At the DFT-PBEsol level, cubic Al$_3$InP$_4$ (aluminum indium phosphide) in Pm$\bar{3}$m, cubic shows a calculated E$_g$ of 0.0 eV.